Calculated properties

Mo on Ti's site in rutile TiO2 (space group P42/mnm) (charge +1, spin 1/2, about Cs symmetry, nucleus: O with 2 Ti at 1.95 to 2.01 Å and 1 Mo at 1.98 Å, 1.98 Å from the atom with the most spin, mean of 2 alike) was studied in HSE06 (remark: its structure isn't quite that of the measured centre), where its smallest-magnitude principal value of the ¹⁷O hyperfine tensor equals 7.39 MHz, its principal component of A(¹⁷O) with the second-largest magnitude equals 9.89 MHz, its largest-magnitude principal value of the ¹⁷O hyperfine tensor equals -11.4 MHz and its core-polarization contribution to the ¹⁷O isotropic hyperfine coupling constant equals 2.90 MHz.

the second transition state in the aqueous cleavage of the Zr-O bond of Zr(OH)3-OZr(OH)3 (a cluster model of ZrO2) by F⁻ (2 further explicit waters, etchant at 1 mol/L, a path on which the metal first binds the new group; at this point: H transfer) was studied in B3LYP-D4/C-PCM, where its Zr–O distance to the leaving group equals 2.035 Å and its imag. freq. (abs. value) equals 1245 cm⁻¹.

Within transition-state theory on HSE06-D3(BJ)//r2SCAN+rVV10, the reaction O-AlMe2* + N2O → O-AlMe(OMe)* + N2 (oxidant's insertion; following O-H* + AlMe3 → O-AlMe2* + CH4; the grafted Al is bonded to one O and one OH of the surface) on hydroxylated α-Al2O3 substrate, (0001) face, bridging OH site density 15.3 nm⁻² (1.37 nm² cell) (remark: not checked against measurements) is found to have a lg(r/s⁻¹) per free surface site, gas → TS, 1 Torr, 100 °C of -18.1, a lg(r/s⁻¹) per free surface site, gas → TS, 1 Torr, 200 °C of -13.7, a lg(r/s⁻¹) per free surface site, gas → TS, 1 Torr, 300 °C of -10.9, a lg(r/s⁻¹) per free surface site, gas → TS, 1 Torr, 400 °C of -8.8, a log10 k (s⁻¹) for barrier crossing from the adsorbed state, 100 °C of -12.9 and a log10 k (s⁻¹) for barrier crossing from the adsorbed state, 200 °C of -7.6.

Within RPBE, one Ru atom adsorbed on (2×1)-O/Mo(110) with 1/2 ML O at 3-fold hollow sites (including any reaction with the surface) (remark: the same calculation in r2SCAN+rVV10 missed its lab check; may include a change of the surface itself; it reacts with the surface, and a lower structure may well be missing) is found to have an adatom adsorption energy vs. free atom, sign chosen so that positive means bound of 4.74 eV.

Within PBEsol + Kubo-Greenwood, randomly distributed substitutional Cu on Al sites in Al3Sc (space group Pm-3m) (5.8 per 100 lattice sites, or 8% of the Al sites, atoms at rest, averaged over directions) is found to have a ρ0 of 23.4 μΩ cm and a residual electrical resistivity normalized by defect concentration of 4.1 μΩ cm per % of sites.

Within RPBE//r2SCAN+rVV10, the etch step COF2(g) → COF (on 1 Si) + F (on 1 Si) (COF2 breaking its C-F bond) on non-passivated silicon(111)-(2×2) bearing adatoms and rest atoms (1.54 nm² cell) (remark: not checked against measurements; a barrierless path may exist; a higher saddle may lie on the way; other bonds change too; the path starts from an adduct; the saddle covers only a later part of the step) is found to have a ΔE‡ relative to the initial state of 0.71 eV and a ΔETS (relative to the separated reactants) of 0.03 eV.

the MoH2* + H* → MoH* + H2* step on the (110) facet of tetragonal-phase MoSi2 with Mo/Si termination was studied in rev-vdW-DF2 (remark: this method puts whole depositions too far uphill), where its surface reaction energy ΔE, each adsorbate in its own cell equals 0.62 eV.

An O atom (bonded to C; O-C 1.17 Å; one of 3 alike) of intact adsorbed Mo(CO)6 on adsorbate-free Pt (111) facet (coverage 0.94 per nm²) was studied in PBEsol ΔSCF on r2SCAN+rVV10 geometries (remark: its lab check passed, but had no case like this; at best metastable, as a reacted form is lower), where its EB(O 1s) (EF = 0, calibrated to one experimental line) equals 531.37 eV.

An O atom (bonded to 2 Ga and 2 Zn; to 2 Ga and 1 Zn without the defect; 3.47 Å from the defect) at an O vacancy (charge +2; the missing O was bonded to 4 Zn; nearest metals Zn at 1.9 Å, Zn at 2.0 Å, Zn at 2.2 Å, Zn at 2.5 Å and Zn at 3.4 Å) in amorphous oxide with a metal composition of In:Ga:Zn = 1:1:4 was studied in r2SCAN (remark: not checked against measurements; a learned potential made the glass; includes a lasting rearrangement of the glass; without the cell's charged background, about 0.2 eV higher per unit of positive charge; with the core hole its sign may differ), where its initial-state chemical shift of the O 1s binding energy from its mean in the defect-free film equals 0.50 eV and its initial-state chemical shift of the O 1s XPS binding energy from the same atom's defect-free value equals 0.12 eV.

a near-interface Si dangling bond backed by three Si, HfSiO4 on Si(001) (0.5 Å into the Si from interface 2, the lower (001) face of Si against HfSiO4, total charge 0, reaction: Si-H + HF → Si-F + H2) was studied in r2SCAN + transition-state theory with a kT/h prefactor (remark: one path at one site in one model; not checked against measurements), where its base-10 logarithm of the zero-point-corrected forward rate in s⁻¹ at 125 °C equals -3.6, its base-10 logarithm of the zero-point-corrected forward rate in s⁻¹ at 400 °C equals 3.4, its log10 kr (s⁻¹, ZPE-corrected, T = 125 °C) equals -11.8 and its log10 kr (s⁻¹, ZPE-corrected, T = 400 °C) equals -1.5.

Sn on Ir's site in IrAl (space group Pm-3m) was studied in r2SCAN (remark: not checked against measurements; the ideal crystal is unstable in this method; may not be converged with the cell's size), where its defect formation energy of dissolved Sn, chemical potentials fixed by bulk Sn and bulk Ir equals 5.02 eV.

Within RPBE ΔSCF on r2SCAN+rVV10 geometries, a C atom (bonded to 2 H, N and C; one of 4 alike) of intact adsorbed Zr(NEtMe)4 on clean cubic TaN(100) in a distorted geometry (coverage 0.65 per nm²) (remark: not checked against measurements; the thin slab distorts; the surface is metastable, as it has a lower form; the slab is probably too thin, so it may be 0.4 eV off; the hole is probably overscreened in this small cell) is found to have a core-level C 1s binding-energy shift (relative to C bonded to 2 H, N and C in gaseous Zr(NEtMe)4, after adding the adsorbate-free surface's work function) of -1.09 eV.

tetragonal (P42/nmc) Hf0.5Zr0.5O2 co-doped with 3.12 at.% Sr and 3.12 at.% W (cation basis) (stress-free, one quasi-random Hf15Zr15SrWO64 cell) was studied in r2SCAN+rVV10, where its ECN of W equals 4.3, its average bond length lav of W equals 1.839 Å, its ECN of O equals 3.2 and its average bond length lav of O equals 2.128 Å.

A V_C-Mg_C pair in C (space group Fd-3m) (net spin 3 μB at charge -1 and 2 μB at charge -2) was studied in DD-r2SCAN (remark: the spin is unsure; such values missed their lab check), where its 0 K emission peak width (FWHM) for capture of a CBM electron by the -1 charge state equals 0.22 eV and its FWHM at 0 K of the luminescence from hole capture by a centre of charge -2 equals 0.23 eV.

Within PBEsol on rescaled r2SCAN geometries, S at a vacancy trap on the Au sublattice of AuAl2 (space group Fm-3m) (S next to 8 Al, including the vacancy's formation, S taken from H2S with release of H2, removed Au referred to the pure element) (remark: not checked against measurements) is found to have an energy of solution ΔE_sol (ZPE not included) of 1.59 eV and a zero-point-corrected dissolution energy (zero-point term from r²SCAN) of 1.48 eV.

Within G0W0@ωB97X-D3(BJ)//ωB97X-D3(BJ), gaseous Fe(acac) (name: (acetylacetonato)iron) (remark: not checked against measurements; a ground state's spin is unsure) is found to have an EB of occupied level 7 (numbered from the HOMO, degenerate levels grouped) of 11.4 eV, an EB of occupied level 8 (numbered from the HOMO, degenerate levels grouped) of 11.5 eV, an EB of occupied level 9 (numbered from the HOMO, degenerate levels grouped) of 12.4 eV, an EB of occupied level 10 (numbered from the HOMO, degenerate levels grouped) of 12.6 eV, an EB of occupied level 11 (numbered from the HOMO, degenerate levels grouped) of 12.7 eV and an EB of occupied level 12 (numbered from the HOMO, degenerate levels grouped) of 12.8 eV.

An O_i-O_i pair in cubic In2O3 (charge -2, C1 symmetry, local vibrational mode: the 3rd highest of 5) was studied in r2SCAN (remark: its lab check passed, but had no case like this), where its Δω_harm (¹⁶O → ¹⁸O at both defect O atoms) equals -5.0 cm⁻¹ and its isotopic shift in harmonic frequency on substituting ¹⁸O for ¹⁶O at a site 2.55 Å from the defect's O equals -3.5 cm⁻¹.

A H_i-Mg_Zr pair in baddeleyite (ZrO2) (charge 0, spin 1/2, about C1 symmetry, nucleus: H with 1 O at 0.99 Å, 1 Mg at 2.12 Å and 1 Zr at 2.50 Å, part of the defect, 2.94 Å from the atom with the most spin) was studied in HSE06 (remark: this charge is never the stable one), where its isotropic component of the ¹H hyperfine tensor equals -0.55 MHz, its ¹H anisotropic hyperfine constant b (A∥ = a + 2b) equals 2.44 MHz and its spin density integrated over the atom's Voronoi cell equals 0.000 electrons.

Co substituting for one Ru atom at a depth of 3.0 Å in Ru(10-10) was studied in RPBE on rescaled rev-vdW-DF2 geometries (remark: the same calculation in rev-vdW-DF2 missed its lab check on pure metals; its moment differs between functionals, so its structure may too; a lower magnetic state may have been missed), where its formation energy of substitutional Co with respect to elemental solid Ru and ferromagnetic bulk Co equals 0.41 eV.

Ti–N bond cleavage in TiF3-NH2 (a cluster model of an oxidized titanium nitride surface) by OH⁻ in aqueous solution (3 further explicit waters, etchant at 1 mol/L, hydrolysis) was studied in ωB97M-V/C-PCM//B3LYP-D4 (remark: this method missed its lab check; the metal has fewer neighbors than in many solids, so may react far more easily than its film; the metal may hold too few waters; ωB97M-V's barriers on metals are below measured ones), where its ΔG‡(25 °C, largest rise from reactants or any earlier minimum) equals 22.6 kJ mol⁻¹ and its log₁₀(k_TST/s⁻¹) per bond (25 °C, [etchant] = 1 M) equals 8.8.

O-vacancy defect near the interface of an amorphous La2O3 film on amorphous SiO2 (0.8 Å into the amorphous La2O3 from interface 2, at a site bonded to 3 La + 1 Si) was studied in HISS (remark: one site in one model; shallow levels aren't counted; the defect moves or rebonds away from this site; a nearby site is lower; a lower state of another sort isn't counted; a lower structure may be missing), where its equilibrium charge state for EF = E_VBM of a-La2O3 equals 2 e and its most stable charge state when EF lies at the CBM of a-La2O3 equals 0.00 e.

Within harmonic transition-state theory on optB88-vdW//rev-vdW-DF2, the dissociation of adsorbed Ni(CH2CHCH2)2 into adsorbed Ni(CH2CHCH2) and CH2CHCH2 on Si-terminated NiSi2(111) with 15.6 preadsorbed Ni atoms per nm² (1.15 nm² cell) (remark: the same calculation in rev-vdW-DF2 missed its lab check on clean surfaces' barriers; an earlier saddle may be higher) is found to have a log10 of the reverse rate constant in s⁻¹ at 300 °C, per site at unit coverages of 11.0 and a log10 γ at 300 °C, γ = reaction probability per gas-surface collision of 0.0.

Within ωB97M-V/SMD//B3LYP-D4, the wet-etch step in which HCl in water breaks the Cd-Te bond of the CdTe cluster model Cd(OH)(H2O)2-TeH (3 further explicit waters, etchant at 1 mol/L, its parts already together, a path on which the metal first binds the new group) (remark: this method missed its lab check; a structure keeps a stray imaginary mode; includes the metal's uptake of water; the metal may hold too few waters) is found to have an electronic energy of the reactant complex relative to the isolated reactants of -148.6 kJ mol⁻¹, an electronic energy of TS1 (Cd–Cl bond formation) relative to the isolated reactants of -133.9 kJ mol⁻¹, an electronic energy change from separated reactants to the intermediate in which the metal has gained a ligand other than water and the bond is still intact of -165.6 kJ mol⁻¹, an electronic energy change from the isolated reactants to transition state 2 (Cd-Te bond dissociation) of -102.1 kJ mol⁻¹ and an Eel(product complex) − Eel(separated reactants) of -107.9 kJ mol⁻¹.

An O atom (bonded to 3 In and 2 Zn at 2.18 to 2.35 Å) in amorphous InZnO_x (In/Zn = 2/1) (defect-free, quenched sample 5) was studied in r2SCAN with semicore states (remark: such values missed their lab check; a learned potential made the glass), where its ¹⁷O QCC (C_Q) equals 2.24 MHz.